Simulation summary

| Formula | Symmetry | System | Functional | Remark | Result |
|---|---|---|---|---|---|
| ScAuIn intermetallic | P6$_{3}$/mmc, no. 194 | (10$\bar{1}$0) facet, 12.4 Å slab | PBEsol | - | DOS within ~0.2 eV of E$_{F}$ 0.633 states/eV per atom |
| C40 TaGe$_{2}$ | - | (0001) facet, 6.7 Å slab | r2SCAN | - | DOS within ~0.2 eV of E$_{F}$ 0.835 states/eV per atom |
| Ba$_{2}$Pd$_{6}$SiAs | R$\bar{3}$m, no. 166 | - | r2SCAN | - | DOS within ~0.2 eV of E$_{F}$ 0.403 states/eV per atom |
| titanium aluminum antimonide Ti$_{8}$AlSb$_{2}$ | C2/m, no. 12 | (001) facet, 12.7 Å slab | r2SCAN | - | DOS within ~0.2 eV of E$_{F}$ 1.122 states/eV per atom |
| zirconium titanium telluride ZrTiTe$_{3}$ | P2$_{1}$/m, no. 11 | - | vdW-DF3-opt2 | - | DOS within ~0.2 eV of E$_{F}$ 0.620 states/eV per atom |
| Ag$_{2}$Cu intermetallic | Fmmm, no. 69 | - | r2SCAN | - | DOS within ~0.2 eV of E$_{F}$ 0.262 states/eV per atom |
| gold zinc germanide Au$_{5}$Zn$_{4}$Ge | P4/mmm, no. 123 | - | PBEsol | - | DOS within ~0.2 eV of E$_{F}$ 0.238 states/eV per atom |
| RuRh$_{2}$Co intermetallic | P4/mmm, no. 123 | (110) facet, 3.7 Å slab | r2SCAN | - | DOS within ~0.2 eV of E$_{F}$ 0.916 states/eV per atom; spin polarisation of the electronic states near the Fermi level -6.64 %; maximum atom-resolved spin moment 2.232 μB |
| PtNiAgAl3 | P3m1 | (11-20) surface, 4.3 Å film | EV93 | doubtful | DOS within ~0.2 eV of E$_{F}$ 0.719 states/eV per atom |
| CoPt$_{4}$Ni intermetallic | P4/mmm, no. 123 | (110) facet, 3.8 Å slab | HSE06 | - | DOS within ~0.2 eV of E$_{F}$ 0.446 states/eV per atom; spin polarisation of the electronic states near the Fermi level -30.96 %; maximum atom-resolved spin moment 2.547 μB |
| Zr2TiSnTe8 | P2/m | sheet, 2 layers | rVV10 | - | DOS within ~0.2 eV of E$_{F}$ 0.367 states/eV per atom |
| iron boride FeB$_{2}$ | P6$_{3}$/mmc, no. 194 | (10$\bar{1}$0) facet, 4.8 Å slab | optPBE-vdW | - | DOS within ~0.2 eV of E$_{F}$ 0.469 states/eV per atom; spin polarisation of the electronic states near the Fermi level -34.86 %; maximum atom-resolved spin moment 0.821 μB |
| titanium tantalum niobium carbide Ti$_{2}$TaNbC$_{4}$ | P4mm, no. 99 | (110) facet, 6.6 Å slab | r2SCAN | - | DOS within ~0.2 eV of E$_{F}$ 0.240 states/eV per atom |
| Ba$_{2}$MgAu intermetallic | R3m, no. 160 | (11$\bar{2}$0) facet, 19.0 Å slab | HSE06 | - | DOS within ~0.2 eV of E$_{F}$ 0.758 states/eV per atom |
| LaFeSn$_{3}$ intermetallic | I4mm, no. 107 | (100) facet, 9.3 Å slab | vdW-DF2 | - | DOS within ~0.2 eV of E$_{F}$ 0.734 states/eV per atom; spin polarisation of the electronic states near the Fermi level -44.10 %; maximum atom-resolved spin moment 1.971 μB |
| La$_{4}$CuZn intermetallic | P4/mmm, no. 123 | (110) facet, 10.5 Å slab | vdW-DF3-opt1 | - | DOS within ~0.2 eV of E$_{F}$ 1.299 states/eV per atom |
| AuAg | P-3m1 | - | HSE06 | - | DOS within ~0.2 eV of E$_{F}$ 0.251 states/eV per atom; average Fermi velocity 14.68 10⁵ m/s |
| MgIrRhAl intermetallic | F$\bar{4}$3m, no. 216 | (110) facet, 6.4 Å slab | LDA | doubtful | DOS within ~0.2 eV of E$_{F}$ 0.717 states/eV per atom |
| magnesium rhodium silicide MgRhSi$_{2}$ | Cmcm, no. 63 | - | HSE12s | - | DOS within ~0.2 eV of E$_{F}$ 0.241 states/eV per atom |
| NbNi$_{8}$ intermetallic | - | (100) surface slab, t$_{film}$ ≈ 11 Å, surface ∥ parent {110}_cubic, outermost Ni → Co | r2SCAN | - | DOS within ~0.2 eV of E$_{F}$ 0.786 states/eV per atom; spin polarisation of the electronic states near the Fermi level -59.17 %; maximum atom-resolved spin moment 2.054 μB |
| hafnium titanium nitride HfTi$_{4}$N$_{4}$ | I4/m, no. 87 | (001) facet, 8.4 Å slab | r2SCAN | - | DOS within ~0.2 eV of E$_{F}$ 0.453 states/eV per atom |
| SrScSn intermetallic | P4/nmm, no. 129 | (100) facet, 7.2 Å slab | MS1 | - | DOS within ~0.2 eV of E$_{F}$ 1.395 states/eV per atom |
| manganese aluminum silicide MnAlSi | P4/nmm, no. 129 | (001) facet, 22.8 Å slab | v2-sregTM | - | DOS within ~0.2 eV of E$_{F}$ 0.373 states/eV per atom; spin polarisation of the electronic states near the Fermi level -26.77 %; maximum atom-resolved spin moment 1.823 μB |
| FeCo$_{2}$Pt intermetallic | P4mm, no. 99 | - | HSEsol | - | DOS within ~0.2 eV of E$_{F}$ 0.404 states/eV per atom; spin polarisation of the electronic states near the Fermi level -50.87 %; maximum atom-resolved spin moment 3.364 μB |
| strontium palladium zinc germanide SrPdZnGe$_{2}$ | I$\bar{4}$m2, no. 119 | (100) facet, 4.3 Å slab | r2SCAN | - | DOS within ~0.2 eV of E$_{F}$ 0.491 states/eV per atom |
| In$_{4}$Sn intermetallic | P4/nbm, no. 125 | (101) facet, 9.2 Å slab | PBEsol | - | DOS within ~0.2 eV of E$_{F}$ 0.431 states/eV per atom |
| Nb2W2Mo | Fmm2 | (010) surface, 6.8 Å film | HISS | - | DOS within ~0.2 eV of E$_{F}$ 0.727 states/eV per atom |
| niobium gallium antimonide Nb$_{4}$GaSb$_{2}$ | I4/mcm, no. 140 | (101) facet, 6.7 Å slab | HISS | - | DOS within ~0.2 eV of E$_{F}$ 0.547 states/eV per atom |
| FeN4 | P-1 | (110) surface, 7.1 Å film | r2SCAN | - | DOS within ~0.2 eV of E$_{F}$ 0.254 states/eV per atom; spin polarisation of the electronic states near the Fermi level 58.66 %; maximum atom-resolved spin moment 2.782 μB |
| Ta$_{5}$W$_{4}$Ru intermetallic | P4/mmm, no. 123 | (110) facet, 6.8 Å slab | rev-vdW-DF2 | - | DOS within ~0.2 eV of E$_{F}$ 1.018 states/eV per atom |
| Ta$_{4}$W$_{5}$ intermetallic | P$\bar{3}$m1, no. 164 | (10$\bar{1}$0) facet, 15.7 Å slab | r2SCAN+SOC | - | DOS within ~0.2 eV of E$_{F}$ 0.776 states/eV per atom |
| Mn | P6$_{3}$/mmc, no. 194 | (0001) facet, 5.9 Å slab | PBEsol | - | DOS within ~0.2 eV of E$_{F}$ 1.835 states/eV per atom |